r2SCAN+U+rVV10 run on Mn4AsCl5 in Pmm2, No. 25 finished: formation energy from the elements = -1.13 eV/atom
r2SCAN+rVV10 run on Ca4Sb3 in I-43d, No. 220 finished: formation energy from the elements = -1.18 eV/atom